Simulation summary

r²SCAN+rVV10 predicts that the band of the Hf-Cl stretch of Cl bonded to Hf (mixed with the motion of the slab's own bonds; the lower in wavenumber of 2 such; one mode per cell) at the reacting site after the step HfCl4 → HfCl3* + Cl* on adsorbate-free Si(100) with tilted dimers in a p(2×2) arrangement (cell area 1.2 nm²) (remark: the product may have lower forms; less sure, as it couples to atoms that were held) has a harmonic wavenumber of 326 1/cm.
r²SCAN+rVV10 gives the band of the antisymmetric Si-C stretch of CH3 bonded to Si (mixed with the skeletal bend at Si bonded to two C, Cl and O; rock of CH3 bonded to Si; one mode per cell) at the reacting site after the step O-H* + SiMe3Cl → O-SiMe2Cl* + CH4 on hydroxylated α-cristobalite SiO₂(101) (single silanols, 4.9 OH/nm²) (cell area 1.6 nm²) (remark: such values missed their lab check in r2SCAN+rVV10; the product may have lower forms) a harmonic wavenumber of 821 1/cm and a harmonic frequency of the deuterated isotopologue (D replacing H) of 740 1/cm.
HSE06 at r²SCAN's lattice predicts that C on Si's site next to Hf on Si's site in beta-Si3N4 (P63/m) (charge -3, C1 symmetry, local vibrational mode: the 2nd highest of 2 found about its light atoms) (remark: the defect has a further local mode, which wasn't calculated; may lie within the host's longitudinal optical band) has a harmonic wavenumber of 1181 1/cm.
PBEsol at r²SCAN's lattice gives a Si dopant on a Hf site paired with an interstitial H atom (Si_Hf–Hᵢ) in HfO₂ (Pca2₁, #29) (charge +1, C1 symmetry, local vibrational mode: the highest of 2, mainly a stretch of O-H) (remark: rough, as the stretch pulls hard on its neighbours) a harmonic wavenumber of 3156 1/cm.